First-principles data

amorphous In-Ga-Zn oxide (In:Ga:Zn = 1:3:6), Ga atom (bonded to 4 O at 1.81 to 1.89 Å), defect-free, quenched sample 6 | r2SCAN meta-GGA (remark: such values missed their lab check; a learned potential made the glass) | quadrupole coupling C_Q of ⁷¹Ga: 17.6 MHz | field-gradient asymmetry η: 0.14
indium zinc oxide (amorphous, 1 In per 1 Zn), O atom (bonded to 2 In and 3 Zn; to 2 In and 2 Zn without the defect; 3.15 Å from the defect) at an O vacancy (charge +2; the missing O was bonded to 2 In and 2 Zn; nearest metals In at 2.1 Å, In at 2.2 Å, Zn at 2.4 Å, Zn at 2.7 Å and Zn at 3.3 Å) | r2SCAN meta-GGA (remark: not checked against measurements; a learned potential made the glass; without the cell's charged background, about 0.2 eV higher per unit of positive charge; with the core hole its sign may differ) | initial-state O 1s binding-energy shift (relative to its element's mean in the defect-free film): 0.10 eV | initial-state O 1s binding-energy shift (relative to the same atom without the defect): 0.17 eV